Calculated properties

Within r2SCAN+rVV10, Cs2NpBr4Cl2 in No. 12 is found to have a magnetization M of 0.00 μB per atom.
C10H18N8S2 in No. 15 was studied in r2SCAN+rVV10, where its electron effective mass along the b axis equals 1.8 m₀, its effective mass of electrons at an angle of 12° to the crystallographic c axis equals 2.7 m₀ and its electron effective mass at 12° from the normal to the bc plane equals 6.2 m₀.
Within r2SCAN, Rb5ThF9 in No. 36 is found to have a ΔE_hull of 0.0 meV/atom, a cohesive energy per atom of 4.65 eV atom⁻¹, a crystallographic density Dx of 4.60 g cm⁻³ and a DFT+SOC formation energy of -3.481 eV atom⁻¹.
Within r2SCAN, MgHf2Au2 in No. 127 is found to have an ωp of 3.50 eV, a root-mean-square Fermi velocity of 4.24 ×10⁵ m/s, a ρ0λ product of 17.9 ×10⁻¹⁶ Ω m², a plasma frequency along the direction where it is lowest of 2.53 eV, a largest principal plasma frequency of 4.89 eV and a resistivity–mean free path product along the best axis of 9.58 ×10⁻¹⁶ Ω m².
ThTiSi3 in No. 194 was studied in r2SCAN, where its L* value equals 78, its redness (a*) equals -1, its colour coordinate b* equals 0.00 and its chroma in the CIE L*a*b* colour space equals 1.
Sc2HfZr in Pmm2 was studied in r2SCAN, where its unscreened intraband plasma energy equals 3.06 eV, its lowest principal unscreened plasma frequency equals 2.62 eV, its ħω of the lowest plasmon equals 14.84 eV, its negative of the ratio of the real to the imaginary part of the permittivity at 633 nm equals 0.38, its percentage of solar radiation absorbed by an opaque slab equals 39 % and its light transmittance τv of a 10 nm layer equals 32 %.
SnSbF6 in No. 225 was studied in r2SCAN, where its antimony 5p occupation number per atom equals 1.0, its occupied Sb 5p band centre relative to EF equals -6.91 eV, its fluorine 2p occupation number per atom equals 5.6 and its occupied F 2p band centre relative to EF equals -5.92 eV.
Within r2SCAN+rVV10, Rb4Ce3UTe8 in R-3m is found to have a magnetization of 0.11 T.
Within r2SCAN, CaSn in Cmcm is found to have a real part ε1 of the complex permittivity for 633 nm light of 4.2 and an imaginary part of the relative permittivity at 633 nm of 23.
FeRh2Ir2 in No. 71 was studied in r2SCAN, where its shortest Ir–Ir bond length equals 2.62 Å, its nearest-neighbour Fe–Ir distance equals 2.65 Å and its shortest Rh–Rh bond length equals 2.68 Å.
Within r2SCAN, NbFe3B2 in No. 65 is found to have a nearest-neighbour Fe–B distance of 2.01 Å and a nearest-neighbour Nb–B distance of 2.73 Å.
C15H18Cl2O in No. 5 was studied in r2SCAN+rVV10, where its average C Bader charge equals 0.08 e, its average H Bader charge equals 0.03 e, its average O Bader charge equals -1.14 e and its average Cl Bader charge equals -0.25 e.